compound; space group; functional; remark; net spin moment [μ_B/atom]
Zn2As3Br; Cc, #9; HSE06; -; 0.00
Be2Ir2Y; I4/mmm, #139; r²SCAN; -; 0.00
InNi4Nd; F-43m, #216; r²SCAN; 4f moments left out; 0.00
Ni2SrSi2; I4/mmm, #139; r²SCAN; -; 0.00
CuPd2Mg; Fm-3m, #225; r²SCAN; -; 0.00
Sc2ZrSi2; P4/mbm; r²SCAN; -; 0.00
SnF3; R-3; r²SCAN; -; 0.00
type-I clathrate Ag3Ba4Si20; -; r²SCAN; -; 0.00